DFT results

With HSE06, we obtain for Co$_{3}$CuNi$_{4}$ (P2/m, #10) (remark: doubtful: it includes the strain energy of another functional's geometry) an energy of mixing from Co3Ni5 and Co3Cu5 in the P2/m structure of 41.68 meV/atom.